DFT results

compound  system  functional  mean distance to the nearest neighbour [Å]  shortest distance from F to its first shell of neighbours [Å]  longest distance from F to its first shell of neighbours [Å]
fluoroperovskite CsCaF3  +2.25% shear strain between [110] and [001]  PBEsol  2.430  2.249  2.249